We ran r²SCAN+rVV10 on the reaction benzaldehyde → C7H5O* + H* (by C-H scission) on W (110), bare (1.13 nm² of surface per supercell) and found that its C–H separation at the saddle point for the bond that breaks is 1.70 Å, its lower bound on ν_imag of the transition state is 1010 1/cm and its zero-point correction to the TS energy referenced to the separated reactants is -0.27 eV.